trigonal Ca₂IrC₂ in P3̄m1 was studied in DFT (r2SCAN), where its absorption of a small sphere in water (400 to 700 nm) equals 15 μm²/μm³ and its absorption of a small sphere in water (700 to 1350 nm) equals 11 μm²/μm³. monoclinic Cr₂NiRh₂ in C2/m was studied in DFT (r2SCAN), where its plasma frequency equals 2.75 eV, its rms Fermi velocity equals 2.48 ×10⁵ m/s, its resistivity times mean free path equals 17.5 ×10⁻¹⁶ Ω m², its lowest plasma frequency equals 2.48 eV, its highest plasma frequency equals 3.05 eV and its resistivity times mean free path along best axis equals 14.9 ×10⁻¹⁶ Ω m².